Computed values

DFT-PBE run on Cu₂RbKO₃ (space group R3̄m), constrained to the KRbSn₂O₃ lattice finished: average nearest-neighbor distance ⟨dNN⟩ = 2.161 Å, average Cu-site bond length (3 nearest neighbors) = 1.825 Å
DFT-PBE run on MgZn4S5 (space group R3m) finished: bulk modulus B0 = 66 GPa